Calculated properties

A silicon-for-selenium substitution in 3R-InSe (substitutional site 3a, coordination number 3 with In ligands, mean bond length at the site 2.65 Å) was studied in r²SCAN+rVV10 with HSE06 band edges (remark: a further charge may be stable), where its q_max (stable charge states) equals 0.00 e and its lowest stable net charge equals -1 e.
Within DFT-r2SCAN, HfMoGe (space group Pnma) (after r2SCAN structural relaxation, unit cell with b < a < c) is found to have a resistivity–mean free path product for transport along a, constant-λ approximation of 21.5 ×10⁻¹⁶ Ω m², a (ρ₀λ)_b, constant mean free path of 28.0 ×10⁻¹⁶ Ω m², a ρλ along the c axis at constant λ of 21.0 ×10⁻¹⁶ Ω m² and a constant-mean-free-path ρλ (harmonic mean over the three principal axes) of 23.1 ×10⁻¹⁶ Ω m².
gaseous Zn(iPr)2⁺ (doublet, cation of: diisopropylzinc) was studied in ωB97X-D3(BJ), where its Hirshfeld charge on Zn equals 0.56 e, its Hirshfeld charge on each isopropyl ligand equals 0.22 e, its Hirshfeld spin density on Zn equals 0.02 and its Hirshfeld spin population on each isopropyl ligand equals 0.49.
A random distribution of aluminum vacancies in IrAl (space group Pm-3m) (concentration 12% on the aluminum sublattice, 6.1 per 100 sites overall) was studied in DFT-PBEsol, where its density of states at the Fermi level equals 0.24 states/(eV atom).
the gas-phase insertion Si(CH3)3(N(CH3)2) + SiH2 → CH3N(CH3)Si(CH3)2SiH2CH3 was studied in transition-state theory with Eckart tunneling on ωB97M-V//ωB97X-D3(BJ) (remark: this method missed its lab check on rates; may be far slower at low pressure), where its log₁₀ reaction probability per collision (100 °C, high-pressure limit) equals -10.4, its log₁₀ reaction probability per collision (200 °C, high-pressure limit) equals -9.5, its log₁₀ reaction probability per collision (300 °C, high-pressure limit) equals -8.9 and its log₁₀ reaction probability per collision (400 °C, high-pressure limit) equals -8.4.
Within r²SCAN+rVV10, Sc-doped antipolar orthorhombic Pbca ZrO2 with 18.8% Sc on the cation sites and 4.69% charge-compensating O vacancies on the O sites (no applied stress, one SQS realization with cell contents Zr26Sc6O61) (remark: not checked against measurements) is found to have a shortest lattice parameter of the pseudocubic cell of 5.062 Å, a length of the middle pseudocubic axis of 5.096 Å and a long-axis lattice parameter of the pseudocubic cell of 5.175 Å.
Within RPBE//r²SCAN+rVV10, the reaction In(OCH3)* + CH3OH(g) → In(OCH3)2* + H* (on O) at a top In atom (originally bonded to 5 O) on adsorbate-free In2O3(111) (bixbyite) (1.78 nm² surface cell) (remark: not checked against measurements; a state may be metastable) is found to have a ligand-uptake reaction energy of -0.87 eV.
the cleavage of the Si–O bond by aqueous OH⁻ in the SiF3-OSi(OH)3 cluster model of SiO2 (explicit solvation by 3 further H2O, 1 mol dm⁻³ etchant, by an associative mechanism) was studied in LC-ωPBE-D3(BJ)/SMD//B3LYP-D4 (remark: this method missed its lab check), where its Gibbs free energy of association of the separated reactants into the reactant complex at 25 °C equals -19.3 kJ mol⁻¹, its Gibbs energy change from the separated reactants to the first intermediate (adduct) at 25 °C equals -85.7 kJ mol⁻¹, its G_rel(TS2) at 25 °C (Si–O bond making, isolated reactants = 0) equals -44.6 kJ mol⁻¹, its Gibbs free energy change from the separated reactants to the second intermediate, an adduct, at 25 °C equals -55.1 kJ mol⁻¹, its Gibbs free energy of the third transition state (Si–O cleavage with 3 H transfers) relative to the separated reactants at 25 °C equals -20.9 kJ mol⁻¹ and its Gibbs free energy change from the separated reactants to the product complex at 25 °C equals -75.3 kJ mol⁻¹.
a vacancy of Pd in free-standing monolayer PdSe2 (pentagonal) was studied in r²SCAN+rVV10 + SOC (remark: such values missed their lab check), where its charge-state transition level (+/0) referenced to the VBM equals -0.31 eV, its charge-state transition level (+/0) under the CBM equals 1.91 eV, its absolute (+1/0) transition level (vacuum level = 0) equals -5.92 eV, its charge-state transition level (0/−) referenced to the VBM equals 0.99 eV, its charge-state transition level (0/−) under the CBM equals 0.61 eV and its absolute (0/-1) transition level (vacuum level = 0) equals -4.62 eV.
the Sc-rich antiphase boundary on (1 0 1) with displacement vector 1/2[1 -1 0] in L12 Al3Sc was studied in DFT-r2SCAN (remark: not checked against measurements), where its antiphase boundary (APB) energy in equilibrium with elemental Al equals 0.901 J m⁻².
Within r²SCAN+rVV10, the band of the N-H stretch of hydrogen-bonded NH bonded to two Si (one mode per cell) at the reacting site after the step N-H* + SiMe3Cl → N-SiMe3* + HCl on β-Si3N4(0001) surface terminated with 6.0 NH2 and 6.0 NH per nm² (cell area 1.5 nm²) (remark: such values missed their lab check in r2SCAN+rVV10; the product may have lower forms) is found to have a harmonic wavenumber of 3272 cm-1 and a harmonic frequency ω of the deuterated analog (D for H) of 2390 cm-1.
Within RPBE//r²SCAN+rVV10, the etch step *Al + *OH + HBr(g) → *Al-Br + H2O(g) (HBr turning OH into H2O) on amorphous Al2O3 with 7.2 OH per nm² (1.11 nm² cell) (remark: not checked against measurements; one patch of a glass that a learned potential made; the surface is metastable, as it has a lower form) is found to have an adsorption energy of the reactant in the initial state, negative when bound of -0.03 eV and an energy of the separated products relative to the separated reactants, at the most favourable site found of -0.50 eV.
Within optB88-vdW//r²SCAN+rVV10, MoO2Cl2 adsorbed on a full inhibitor layer of bis(dimethylamino)dimethylsilane (bound by SiMe2(NMe2)2 → SiC6H17N2* + ½ H2; 1.2 per nm²) on clean Pt(111) surface (1.67 nm² supercell) (remark: not checked against measurements) is found to have an energy change on adsorption of the intact molecule (negative if bound) of -1.38 eV.
Within RPBE//rev-vdW-DF2, the reaction SiH4* + I* → SiH3* + HI* on Si-terminated tetragonal MoSi2(112) is found to have an activation energy E_a (reference: reactants adsorbed separately) of 1.29 eV.
Within DFT-r2SCAN, an In atom (neighbours O at 2.13, 2.17, 2.18, 2.19, 2.25 and 2.26 Å; nearest metal In at 2.99 Å; 2.72 Å from the defect) at interstitial H (charge +1; as a hydroxyl; nearest metals Zn at 2.5 Å, Zn at 2.6 Å, In at 2.7 Å, In at 2.8 Å and Ga at 2.9 Å) in amorphous In-Ga-Zn-O (In:Ga:Zn = 1:1:2) (remark: not checked against measurements; a learned potential made the glass; includes a lasting rearrangement of the glass; without the cell's charged background, about 0.2 eV higher per unit of positive charge; with the core hole its sign may differ) is found to have an initial-state indium 1s core-electron binding energy minus its mean value in the film without defects of 0.18 eV and an In 1s binding energy shift without final-state effects, relative to the same atom in the absence of the defect of 0.26 eV.
the gas-phase dissociation Al(vinyl)Cl2 → AlCl2 + C2H3 was studied in B2GP-PLYP-D3(BJ)//ωB97X-D3(BJ) (remark: not checked against measurements), where its bond dissociation energy at 0 K equals 3.92 eV.
Within DFT-HSE06, Mg on Ti's site in anatase TiO2 (space group I41/amd) (charge -1, spin 1/2, about C2v symmetry, nucleus: O with 3 Ti at 1.93 to 1.99 Å, 2.71 Å from the atom with the most spin, mean of 4 alike) (remark: this charge is never the stable one) is found to have a ¹⁷O principal hyperfine coupling constant (smallest in magnitude) of -2.68 MHz, an oxygen-17 hyperfine interaction tensor eigenvalue with the middle absolute value of -2.85 MHz, an oxygen-17 hyperfine interaction tensor eigenvalue farthest from zero of -21.9 MHz and an A_iso^core(¹⁷O) of 5.27 MHz.
Within LC-ωPBE-D3(BJ)/SMD//B3LYP-D4, Si–N bond cleavage in the silicon nitride cluster model Si(OH)3-N(SiH3)2 by HF with H3PO4 in aqueous solution (associative route in 1 M pre-associated etchant with 3 extra explicit solvent waters, an alternative to the lowest-lying route located) (remark: this method missed its lab check; ωB97M-V's Si-N barriers are far below those from measured etch rates) is found to have a ΔG‡ at 25 °C (maximum rise in G from the reactants or any prior minimum) of 66.1 kJ mol⁻¹.
a pair of neutral Na and Fe atoms in vacuum (zero of energy at infinitely separated atoms, lowest electronic state obtained) was studied in scalar-relativistic ωB97M-V (remark: not checked against measurements), where its two-body interaction energy at 1 Å separation equals 52.22 eV, its two-body interaction energy at 1.1 Å separation equals 33.01 eV, its two-body interaction energy at 1.2 Å separation equals 21.15 eV, its two-body interaction energy at 1.3 Å separation equals 14.02 eV, its two-body interaction energy at 1.4 Å separation equals 9.348 eV and its two-body interaction energy at 1.5 Å separation equals 6.208 eV.
Within rev-vdW-DF2, the reaction CH3C(O)O* + O* → CH2C(O)O* + OH* on the Mo(321) surface is found to have a length of the breaking C-H bond in the transition state of 1.46 Å, a transition-state H–O distance for the bond being formed of 1.20 Å, a rigid-slab imaginary frequency at the first-order saddle point, given as a positive number of 1260 cm-1, a net QTAIM charge on the adsorbate in the transition state of -1.86 e and a ZPE(TS) − ZPE(reactant state) of -0.14 eV.
Within r²SCAN + dilute-defect thermodynamics, Rh2Si (space group Pnma) (0.2 at% Rh above stoichiometry) (remark: this method missed its lab check on diffusion in compounds) is found to have an E_a,eff for V_Rh-mediated diffusion along [001] at 300 °C (formation + migration) of 3.43 eV, an apparent c-axis diffusion activation energy at 300 °C, Si antisite–vacancy complex mechanism, formation plus migration of 6.97 eV, a Q_eff (Rh interstitial, ∥ c, 300 °C), formation plus migration of 4.21 eV and a Q_eff (Si interstitial, ∥ c, 300 °C), formation plus migration of 5.99 eV.
Within DD-PBE0, F occupying the oxygen site in amorphous 1:3:2 In-Ga-Zn oxide (O site, originally CN = 3 with r(O–Ga) = 1.82, 1.88 Å and r(O–Zn) = 1.94 Å, E_C − E_F = 0, w.r.t. ½F2 and ½O2) (remark: a learned potential made the glass; not checked against measurements; one site in one model; the ion has left its site, so it's more like an interstitial near a neutral vacancy) is found to have a formation energy in charge state -1 of -0.16 eV.
Within DFT-r2SCAN, N on O's site in amorphous InGaZnO4 (cooled at 3 K/ps) (at an O site originally bonded to Zn at 1.96 Å, Ga at 2.02 Å, In at 2.19 Å, In at 2.26 Å, Fermi level at the conduction band minimum, against ½N2 and ½O2) (remark: a learned potential made the glass; not checked against measurements, and a related check on crystals missed; one site in one model) is found to have a formation energy in charge state +1 of 5.38 eV and a formation energy in charge state -1 of 3.92 eV.
A C atom (in a molecule with no bond to the surface; bonded to 3 H and Si; one of 3 alike) of intact adsorbed SiMe3Cl on amorphous SiO2 with 4.1 OH per nm² (coverage 0.69 per nm²) was studied in r²SCAN ΔSCF on r²SCAN+rVV10 geometries (remark: its lab check passed, but had no case like this; one small patch, and a learned potential made the glass; the surface is metastable, as it has a lower form), where its C 1s BE (vs. E_vac of the adsorbate-free surface, one-point calibration to experiment) equals 289.49 eV.